Calculated properties

Within HSE06, cubic Ba2 In1 O6 Ta1 (Fm-3m) is found to have a computed least direct gap of 5.97 eV, a density of 7.77 g/cm³ and an energy above competing phases of -65 meV/atom.

Measurements on Sn3N4 (Fd-3m) find a band gap of 1.6 eV (γ, spinel, direct, approximate) and a density of 7.42 g/cm³ (γ, spinel). gamma-Sn3N4 was studied in r2SCANh, where its computed least direct gap equals 1.69 eV and its density equals 7.51 g/cm³.

Within HSE06, hexagonal Ca1 In2 P2 (P63/mmc) is found to have a computed least direct gap of 1.34 eV.

Within r2SCAN, trigonal Mg1 N2 Zn2 (P-3m1) is found to have a computed least direct gap of 0.69 eV.